Formula, Symmetry, Case, Functional, Remark, Result
MoNi7, Fm-3m, "neutral Ni-on-Mo antisite, 32-atom cell", HSE06, -, density of states within about 0.4 eV of the Fermi energy 0.452 states/eV per atom; spin polarization near the Fermi level -2.05 %; total spin moment per cell 20.92 μB; largest single-site spin moment (m_max) 1.239 μB
AlGa3Pd4Sr2, P-4m2, "neutral vacant Sr site, 40-atom cell", rVV10, -, density of states within about 0.4 eV of the Fermi energy 0.513 states/eV per atom
IrSc2Mg, Fm-3m, -, r2SCAN, -, density of states within about 0.4 eV of the Fermi energy 0.633 states/eV per atom
Ni12VSb3, P4/mmm, "Al substituting for Ni (site 5 of 5), 4.17% Al", PBEsol, -, density of states within about 0.4 eV of the Fermi energy 0.838 states/eV per atom
Zn6Ag6Sr, C2/m, -, r2SCAN, -, density of states within about 0.4 eV of the Fermi energy 0.310 states/eV per atom
Zn4ScCa, F-43m, "Hf substituting for Sc, 1 in 4", rMS-RPBEl, -, density of states within about 0.4 eV of the Fermi energy 0.560 states/eV per atom
HfTi4C2N3, C2/m, "neutral N vacancy (next to 2 Hf and 4 Ti), 30-atom cell", LDA, -, density of states within about 0.4 eV of the Fermi energy 0.332 states/eV per atom
Nb2Ta3N5, P-6m2, "C substituting for N (next to 6 Nb), 20% C", PBEsol, -, density of states within about 0.4 eV of the Fermi energy 0.307 states/eV per atom
WVO5, C2/c, -, HSE06, -, density of states within about 0.4 eV of the Fermi energy 0.314 states/eV per atom
CuMgAs, P3m1, "neutral vacant Cu site (10-fold site), 54-atom cell", PBEsol, "doubtful: the average over energy may be far from the value at the Fermi level itself, and can even change the other way", density of states within about 0.4 eV of the Fermi energy 0.094 states/eV per atom
PtTe2, P-3m1, -, HSE06, -, density of states within about 0.4 eV of the Fermi energy 0.302 states/eV per atom
Sn3Ag4Se8, R-3m, "neutral vacant Se site (4-fold site), 30-atom cell", PBEsol, -, density of states within about 0.4 eV of the Fermi energy 0.406 states/eV per atom
TaV2Ga, P4/mmm, "Sn substituting for Ga, 12.5% Sn", HSE06, -, density of states within about 0.4 eV of the Fermi energy 0.598 states/eV per atom
Sc4SnC2Se, P-6m2, "neutral Sc vacancy (site 2 of 2), 32-atom cell", TM, -, density of states within about 0.4 eV of the Fermi energy 0.301 states/eV per atom
Sn4Cu, Ccce, -, PBEsol, -, density of states within about 0.4 eV of the Fermi energy 0.431 states/eV per atom; maximum zone-centre phonon frequency ω_max of the modelled cell 158.6 cm⁻¹
CuTe2Se2, P-1, "neutral Se-on-Te antisite defect, 30-atom cell", r2SCAN, -, density of states within about 0.4 eV of the Fermi energy 0.440 states/eV per atom